{"compound": "Cd4Te3Se", "space_group": "Pmm2", "system": "electrons", "method": "r2SCAN + spin-orbit coupling", "Seebeck coefficient at 900 K (doping 1e+18 per cm³) [μV/K]": -340, "Seebeck coefficient at 900 K (doping 1e+19 per cm³) [μV/K]": -166}
{"compound": "Y₂GeNbN₅", "space_group": "Cmc2₁", "system": "holes", "method": "r2SCAN + spin-orbit coupling", "remark": "The undoped crystal's own electrons and holes change the coefficient by 10 μV/K or more up to 10¹⁸ per cm³ at 600 K and up to 10¹⁹ at 900 K, and the second set's often at heavier doping and lower temperature too. Those values, of which some even have their sign reversed, hang on the gap, and on giving electrons and holes the same relaxation time. r2SCAN usually makes a gap too narrow. HSE06 gives these bands a gap of 1.09 eV", "Seebeck coefficient at 900 K (doping 1e+18 per cm³) [μV/K]": -99, "Seebeck coefficient at 900 K (doping 1e+19 per cm³) [μV/K]": 341, "Seebeck coefficient at 900 K (doping 1e+20 per cm³) [μV/K]": 285, "Seebeck coefficient at 900 K (doping 1e+21 per cm³) [μV/K]": 131}
{"compound": "Li₃AuS₂", "space_group": "Ibam", "system": "holes", "method": "HSE06 + spin-orbit coupling", "Seebeck coefficient at 900 K (doping 1e+18 per cm³) [μV/K]": 640, "Seebeck coefficient at 900 K (doping 1e+19 per cm³) [μV/K]": 443, "Seebeck coefficient at 900 K (doping 1e+20 per cm³) [μV/K]": 256, "Seebeck coefficient at 900 K (doping 1e+21 per cm³) [μV/K]": 98}
{"compound": "CuInGeSe₄", "space_group": "I4̄", "system": "holes", "method": "r2SCAN + spin-orbit coupling", "remark": "The undoped crystal's own electrons and holes change the coefficient by 10 μV/K or more up to 10¹⁸ per cm³ at 900 K, and the second set's often at heavier doping and lower temperature too. Those values hang on the gap, and on giving electrons and holes the same relaxation time. r2SCAN usually makes a gap too narrow. HSE06 gives these bands a gap of 1.64 eV", "Seebeck coefficient at 900 K (doping 1e+18 per cm³) [μV/K]": 658, "Seebeck coefficient at 900 K (doping 1e+19 per cm³) [μV/K]": 560, "Seebeck coefficient at 900 K (doping 1e+20 per cm³) [μV/K]": 366, "Seebeck coefficient at 900 K (doping 1e+21 per cm³) [μV/K]": 187}